First-principles data

LiSr4In3 (R-3m, no. 166), (0001) facet
functional: r²SCAN+rVV10
surface formation energy: 0.57 J/m²